Calculated properties

- a-InGaZnO (In:Ga:Zn = 4:1:1), O atom (bonded to 3 In; 3.00 Å from the defect) at an O vacancy (charge +2; the missing O was bonded to 2 In and 1 Zn; nearest metals In at 2.3 Å, Zn at 2.4 Å, In at 2.6 Å, Zn at 2.9 Å and In at 3.1 Å): LAK on r2SCAN geometries (remark: such values missed their lab check; a learned potential made the glass) C_Q(¹⁷O) 5.95 MHz